First-principles data

When CuZn$_3$Sn$_2$ [Pmm2, no. 25] (+1.5% biaxial (100) strain at constant perpendicular cell length) is calculated with LDA (remark: doubtful), the energy difference ΔE with respect to the unstrained lattice is 4.716 meV atom⁻¹.